First-principles data

- gaseous AsH2(SiH3), name: (silyl)arsine: G0W0@ωB97X-D3(BJ)//ωB97X-D3(BJ) (remark: not checked against measurements) ionization energy of occupied level 7, counted from the highest, degenerate levels grouped 20.5 eV